At the transition-state theory on optB88-vdW//r²SCAN+rVV10 (no better than guessing on published processes) level, the initial uptake of bis(tert-butylimido)bis(dimethylamido)molybdenum after the inhibitor butylphosphonic acid (100 Pa; a full layer wherever it stays) on Mo(110) (clean) vs. a-SiO2 (4.1 OH nm⁻²) (P_prec = 10 Pa) (remark: r2SCAN+rVV10 missed its lab check on sticking probabilities; first steps on ideal surfaces, not a film's selectivity; one patch of a glass that a learned potential made; the slab has a lower form; this approach missed its lab check on selectivity; uptake on Mo(110) is rough; uptake on SiO2 is rough) shows a log10 of the relative uptake rate on Mo(110) versus SiO2 at 150 °C of -52.0 and a log10 of the relative uptake rate on Mo(110) versus SiO2 at 250 °C of -43.8.